| compound | space group | system | functional | remark | C_Q(⁷⁵As) [MHz] | integrated spin magnetization in the atom's Voronoi volume [electrons] |
|---|---|---|---|---|---|---|
| gallium arsenide | - | Si_As–Si_As pair, charge -1, spin 1/2, about C2v symmetry, nucleus: As with 4 Ga at 2.45 to 2.46 Å, 4.01 Å from the atom with the most spin, mean of 2 alike | DD-PBE0 on HSE06 geometries | probably depends on the cell's size | -23.8 | 0.012 |
| 4H-silicon carbide | - | Sc_Si–As_Si pair, 4H polytype, charge +1, spin 1/2, on the hexagonal site of Si and the quasi-cubic site of Si, about Cs symmetry, nucleus: As with 4 C at 1.88 to 1.94 Å, part of the defect, 5.11 Å from the atom with the most spin | r2SCAN on HSE06 geometries | - | -19.7 | 0.000 |
| C | Fd-3m | As on C's site next to Mg on C's site, charge 0, spin 1/2, about C3v symmetry, nucleus: As with 3 C at 1.83 to 1.84 Å and 1 Mg at 2.19 Å, part of the defect and with the most spin | r2SCAN on HSE06 geometries | - | -98.5 | 0.237 |